Computed values

r2SCAN run on PtCu₂Au (Pmmm, orthorhombic) finished: shear elastic modulus = 56.0 GPa, Young's modulus = 152 GPa, Poisson's ratio (μ) = 0.36, volumetric mass density = 15.4 g/cm³, bulk modulus B = 182 GPa, universal anisotropy factor A_U = 1.5
r2SCAN+rVV10 run on LaFeC (Fmmm, orthorhombic) finished: shear elastic modulus = 26.8 GPa, Young's modulus = 71.4 GPa, Poisson's ratio (μ) = 0.33, volumetric mass density = 6.82 g/cm³, bulk modulus B = 64.2 GPa, universal anisotropy factor A_U = 19
r2SCAN+rVV10 run on SrCaAgBi (F4̄3m, cubic) finished: shear elastic modulus = 23.7 GPa, Young's modulus = 59.0 GPa, Poisson's ratio (μ) = 0.25, volumetric mass density = 6.25 g/cm³, bulk modulus B = 38.8 GPa, universal anisotropy factor A_U = 0.18
r2SCAN+rVV10 run on Nb2PTe2 (R-3m) finished: shear elastic modulus = 22.5 GPa, Young's modulus = 58.1 GPa, Poisson's ratio (μ) = 0.29, volumetric mass density = 6.77 g/cm³, bulk modulus B = 38.8 GPa, universal anisotropy factor A_U = 5.0
r2SCAN run on MnPdS4 (Imma) finished: shear elastic modulus = 27.3 GPa, Young's modulus = 69.4 GPa, Poisson's ratio (μ) = 0.27, volumetric mass density = 4.13 g/cm³, bulk modulus B = 50.3 GPa, universal anisotropy factor A_U = 0.45
r2SCAN run on DyRuAsO (P4/nmm, tetragonal) finished: shear elastic modulus = 53.1 GPa, Young's modulus = 139 GPa, Poisson's ratio (μ) = 0.30, volumetric mass density = 9.07 g/cm³, bulk modulus B = 112 GPa, universal anisotropy factor A_U = 0.95
r2SCAN run on Y₂(CO₃)₃ (I2₁3, cubic) finished: shear elastic modulus = 31.0 GPa, Young's modulus = 81.0 GPa, Poisson's ratio (μ) = 0.30, volumetric mass density = 3.13 g/cm³, bulk modulus B = 68.9 GPa, universal anisotropy factor A_U = 1.8
r2SCAN run on Hf2VRh (P4/mmm) finished: shear elastic modulus = 51.2 GPa, Young's modulus = 137 GPa, Poisson's ratio (μ) = 0.34, volumetric mass density = 11.9 g/cm³, bulk modulus B = 143 GPa, universal anisotropy factor A_U = 0.92
r2SCAN run on Mg13Ag2 (P-1) finished: shear elastic modulus = 17.3 GPa, Young's modulus = 45.9 GPa, Poisson's ratio (μ) = 0.32, volumetric mass density = 2.77 g/cm³, bulk modulus B = 42.9 GPa, universal anisotropy factor A_U = 7.9
r2SCAN run on Sr₂ScPt₃As₄ (P4̄m2, tetragonal) finished: shear elastic modulus = 34.7 GPa, Young's modulus = 93.0 GPa, Poisson's ratio (μ) = 0.34, volumetric mass density = 8.83 g/cm³, bulk modulus B = 96.9 GPa, universal anisotropy factor A_U = 0.05
r2SCAN+U run on Ba₂BiCoO₆ (I4/mmm, tetragonal) finished: shear elastic modulus = 75.6 GPa, Young's modulus = 187 GPa, Poisson's ratio (μ) = 0.24, volumetric mass density = 7.50 g/cm³, bulk modulus B = 116 GPa, universal anisotropy factor A_U = 0.13
r2SCAN run on Na₂Er₂B₂TeO₁₀ (P2₁/c, monoclinic) finished: shear elastic modulus = 50.8 GPa, Young's modulus = 133 GPa, Poisson's ratio (μ) = 0.30, volumetric mass density = 5.71 g/cm³, bulk modulus B = 112 GPa, universal anisotropy factor A_U = 0.58
r2SCAN run on Nb₂Co (I4/mcm, tetragonal) finished: shear elastic modulus = 67.0 GPa, Young's modulus = 182 GPa, Poisson's ratio (μ) = 0.36, volumetric mass density = 8.80 g/cm³, bulk modulus B = 210 GPa, universal anisotropy factor A_U = 0.59
r2SCAN run on Ti₆Ru₅Ir (Immm, orthorhombic) finished: shear elastic modulus = 120 GPa, Young's modulus = 307 GPa, Poisson's ratio (μ) = 0.28, volumetric mass density = 9.43 g/cm³, bulk modulus B = 234 GPa, universal anisotropy factor A_U = 0.28
r2SCAN run on ScGa₂Ge (P4/mmm, tetragonal) finished: shear elastic modulus = 31.0 GPa, Young's modulus = 82.7 GPa, Poisson's ratio (μ) = 0.34, volumetric mass density = 6.15 g/cm³, bulk modulus B = 84.0 GPa, universal anisotropy factor A_U = 0.08
r2SCAN run on SmPdSn (Pnma) finished: shear elastic modulus = 39.6 GPa, Young's modulus = 104 GPa, Poisson's ratio (μ) = 0.32, volumetric mass density = 9.09 g/cm³, bulk modulus B = 94.4 GPa, universal anisotropy factor A_U = 0.23